Simulation summary

Cu2Cr3SbS8 (space group R-3m) was studied in DFT (r2SCAN), where its lattice constant a equals 7.041 Å and its lattice constant c equals 17.60 Å.
Substitutional nitrogen on the oxygen site in LiNbO3-type NiTiO3 (1 of 24 replaced) was studied in DFT (r2SCAN) (remark: not the ground state), where its lattice constant a equals 5.001 Å, its lattice constant c equals 13.81 Å, its mean distance from the doped site to its 4 nearest neighbours equals 1.976 Å and its change in volume per atom equals -0.389 %.
Within DFT (r2SCAN), As substituting for Si in Mg2LaSi2 (space group I4/mmm) (4.17% As) is found to have a lattice constant a of 4.341 Å, a lattice constant c of 11.49 Å, a mean distance from the doped site to its nearest neighbour of 2.611 Å and a change in volume per atom of 0.137 %.
Within hybrid DFT (HSE06), Mg2CuInS4 (space group I-42m) is found to have a lattice constant a of 5.626 Å, a lattice constant c of 11.19 Å, a density of 3.330 g/cm³, a mean distance to the nearest neighbour of 2.399 Å and a shortest distance between two atoms of 2.366 Å.
Within DFT-PBEsol, substitutional phosphorus on the iridium site in Ba2IrO4 (space group I4/mmm) (1 of 5 replaced) is found to have a lattice constant a of 4.075 Å, a lattice constant c of 13.02 Å, a mean distance from the doped site to its 6 nearest neighbours of 1.960 Å and a change in volume per atom of 2.785 %.
PdNi7Ge2Si6 (space group Pm) was studied in DFT (r2SCAN), where its lattice constant a equals 7.730 Å, its lattice constant b equals 3.380 Å and its lattice constant c equals 7.766 Å.
Within DFT (r2SCAN), Ca substituting for K in KBa2O6I (space group R-3) (1 in 4) is found to have a lattice constant a of 6.142 Å, a lattice constant c of 14.75 Å, a mean distance from the doped site to its 6 nearest neighbours of 2.353 Å and a change in volume per atom of -1.268 %.
P substituting for S (4-fold site) in BaCe2ZnS5 (space group I4/mcm) (1 in 20) was studied in DFT-PBEsol, where its lattice constant a equals 7.715 Å, its lattice constant c equals 13.50 Å, its mean distance from the doped site to its 4 nearest neighbours equals 2.860 Å and its change in volume per atom equals -0.080 %.